{"compound": "AlNbP₂Cl₂", "space_group": "P2/m", "method": "PBE", "atomic volume [Å³/atom]": 19.4}
{"compound": "MoCrBi₄", "space_group": "C2", "system": "[001] axis strained uniaxially by +3%", "method": "PET-OMat-S (machine-learned potential)", "atomic volume [Å³/atom]": 27.1}